| Formula | Space group | System | Functional | Remark | Fermi velocity averaged over the Fermi surface [×10⁵ m/s] |
|---|---|---|---|---|---|
| PtHg | P4/mmm | r2SCAN structure | GGA-PBEsol | - | 11.2 |
| cubic BaBi3 | Pm-3m, cubic | r2SCAN structure | LAK | without dispersion, so weakly bound layers or chains may lie too far apart; the lattice has imaginary phonons at 295 K in one or more functionals | 10.6 |
| hexagonal La7Pt3 | P63mc, hexagonal | r2SCAN structure | GGA-PBEsol | - | 1.98 |
| Zr2TlC | P63/mmc | r2SCAN structure | GGA-PBEsol | - | 6.20 |
| orthorhombic Ba3Sn5 | Cmcm, orthorhombic | r2SCAN structure, axes b < a < c | LAK | - | 3.72 |
| tetragonal Pd5GaAs | P4/mmm, tetragonal | r2SCAN structure | r2SCAN+SOC | - | 7.13 |
| ThCr2Si2-type SrPd2Sb2 | - | r2SCAN structure | r2SCAN+SOC | - | 8.17 |
| tetragonal Ni2B (dinickel boride) | I4/mcm, tetragonal | r2SCAN structure | HSE | - | 5.87 |
| beta-YAl3 | R-3m | r2SCAN structure | LAK | - | 6.93 |
| hexagonal CsC8 (cesium graphite) | P6/mmm, hexagonal | r2SCAN structure | HSE | - | 7.74 |
| cubic Li2IrGa | F-43m, cubic | r2SCAN structure | r²SCAN | - | 9.32 |
| orthorhombic Cu7Cd4As | Pnnm, orthorhombic | r2SCAN structure, axes c < a < b | LAK | - | 6.34 |